Calculated properties

PBEsol+D3(BJ) run on MgAl2SiO6 (P-3m1), +1.5% biaxial strain in the (0001) plane finished: directional harmonic mean hole mass ⟨1/m_h*⟩⁻¹ = 1.267 m₀, total energy per atom referenced to zero strain = 5.454 meV per atom, average of the two in-plane principal stresses (tension taken as positive) = 5.892 GPa
rev-vdW-DF2 run on SnHfO3 (R-3) finished: directional harmonic mean hole mass ⟨1/m_h*⟩⁻¹ = 0.578 m₀
PBEsol run on ordered Al₀.₄Ga₀.₆P (R3m) finished: directional harmonic mean hole mass ⟨1/m_h*⟩⁻¹ = 0.260 m₀
LAK run on SiC (P-6m2), -2% strain applied along the [1-100] axis (remark: doubtful) finished: directional harmonic mean hole mass ⟨1/m_h*⟩⁻¹ = 0.830 m₀ [expt.: unstrained SiC (phase not stated): hole mass 1 m_e]
PBEsol run on ZrCaO₂S (P4/mmm) (remark: doubtful) finished: directional harmonic mean hole mass ⟨1/m_h*⟩⁻¹ = 1.601 m₀
r²SCAN run on Y2ScIn3N6 (C2), +2.4% uniaxial strain along [001], other dimensions held (remark: doubtful) finished: directional harmonic mean hole mass ⟨1/m_h*⟩⁻¹ = 0.582 m₀
r²SCAN run on SnGeSiS₆ (Cc), under biaxial strain of -3% in the (001) plane, other dimensions fixed (remark: doubtful) finished: directional harmonic mean hole mass ⟨1/m_h*⟩⁻¹ = 1.062 m₀
BLYP run on ordered Ge₀.₅Si₀.₅O₂ (Cc), biaxially strained by -1% in the (100) plane (remark: doubtful) finished: directional harmonic mean hole mass ⟨1/m_h*⟩⁻¹ = 6.686 m₀
PBE run on ordered Cd₀.₅Zn₀.₅Te (Pmm2), biaxially strained by +1.5% in the (001) plane finished: directional harmonic mean hole mass ⟨1/m_h*⟩⁻¹ = 0.152 m₀, total energy per atom referenced to zero strain = 1.927 meV per atom, average of the two in-plane principal stresses (tension taken as positive) = 0.686 GPa
PBE run on CsO₃Br (R3m) finished: directional harmonic mean hole mass ⟨1/m_h*⟩⁻¹ = 2.954 m₀
PBE run on Hf₂SnBaO₆ (P4/mmm) (remark: doubtful) finished: directional harmonic mean hole mass ⟨1/m_h*⟩⁻¹ = 0.861 m₀
PBEsol run on NbLi₃S₄ (P-43m), biaxially strained by +0.75% in the (001) plane (remark: doubtful) finished: directional harmonic mean hole mass ⟨1/m_h*⟩⁻¹ = 2.014 m₀
PBEsol run on TiBi₂MgS₆ (R3) finished: directional harmonic mean hole mass ⟨1/m_h*⟩⁻¹ = 0.658 m₀
PBE+D3(BJ) run on Sn3SiO8 (Cmmm) finished: directional harmonic mean hole mass ⟨1/m_h*⟩⁻¹ = 1.727 m₀
PBEsol run on GaAlN2 (Pmc21) finished: directional harmonic mean hole mass ⟨1/m_h*⟩⁻¹ = 0.601 m₀
PBE+D3 run on Ga₃PAsSb (Imm2), +2.4% strain applied along the [001] axis finished: directional harmonic mean hole mass ⟨1/m_h*⟩⁻¹ = 0.075 m₀
PBEsol run on Cd2SiMoO7 (Cm) (remark: doubtful) finished: directional harmonic mean hole mass ⟨1/m_h*⟩⁻¹ = 3.182 m₀
PBE run on ordered CuIn₀.₅Ga₀.₅O₂ (P-3m1), -2% strain applied along the [0001] axis (remark: doubtful) finished: directional harmonic mean hole mass ⟨1/m_h*⟩⁻¹ = 3.257 m₀
PBE run on In₂YN₃ (P-3m1) (remark: doubtful) finished: directional harmonic mean hole mass ⟨1/m_h*⟩⁻¹ = 0.664 m₀
LDA run on SnLi₈O₆ (P6₃cm) finished: directional harmonic mean hole mass ⟨1/m_h*⟩⁻¹ = 1.921 m₀, G_H = 46.09 GPa, polycrystalline Young's modulus (Hill) = 116.4 GPa, C11 = 138.1 GPa, C12 = 64.00 GPa
PBEsol run on GeSi2O6 (C2/c), on the lattice of SnSi2O6 (remark: doubtful) finished: directional harmonic mean hole mass ⟨1/m_h*⟩⁻¹ = 3.576 m₀
optB88-vdW run on Ta2O5 (C2/m), -1% biaxial strain in the (001) plane (remark: doubtful) finished: directional harmonic mean hole mass ⟨1/m_h*⟩⁻¹ = 1.318 m₀
PBEsol run on In2YAlN4 (I-4) finished: directional harmonic mean hole mass ⟨1/m_h*⟩⁻¹ = 2.187 m₀
PBEsol run on AlYLu₂O₆ (I4/m) (remark: doubtful) finished: directional harmonic mean hole mass ⟨1/m_h*⟩⁻¹ = 1.790 m₀
PBEsol run on ordered Na₀.₅Li₀.₅TaO₃ (Cmmm) (remark: doubtful) finished: directional harmonic mean hole mass ⟨1/m_h*⟩⁻¹ = 1.687 m₀
PBE+D3 run on In2Ga2AlP5 (R3m) finished: directional harmonic mean hole mass ⟨1/m_h*⟩⁻¹ = 0.199 m₀
LDA run on HgIn2S4 (P-42m) finished: directional harmonic mean hole mass ⟨1/m_h*⟩⁻¹ = 0.826 m₀
PBEsol run on Sn₂HfBa₃O₉ (P4/mmm), fixed Sr₃HfSn₂O₉ cell finished: directional harmonic mean hole mass ⟨1/m_h*⟩⁻¹ = 1.775 m₀
r²SCAN run on 2H-AlP, biaxially strained by -1.2% in the (11-20) plane finished: directional harmonic mean hole mass ⟨1/m_h*⟩⁻¹ = 0.474 m₀, total energy per atom referenced to zero strain = 3.436 meV per atom, average of the two in-plane principal stresses (tension taken as positive) = -2.240 GPa
PW91 run on ordered TiPtGe₀.₅Si₀.₅ (R3m), biaxially strained by +1.6% in the (0001) plane finished: directional harmonic mean hole mass ⟨1/m_h*⟩⁻¹ = 0.678 m₀
PBE run on LuInAl2O6 (Cm) (remark: doubtful) finished: directional harmonic mean hole mass ⟨1/m_h*⟩⁻¹ = 3.643 m₀
LDA run on ordered ScGa₀.₅Al₀.₅O₃ (R3), biaxially strained by +3% in the (0001) plane finished: directional harmonic mean hole mass ⟨1/m_h*⟩⁻¹ = 1.064 m₀